monoclinic ZnVP2O7 in P21/c; r²SCAN+U; net magnetization: 0.0 Bohr magnetons per atom
Ca3Ti2Si3O12 garnet; r²SCAN+U; net magnetization: 0.0 Bohr magnetons per atom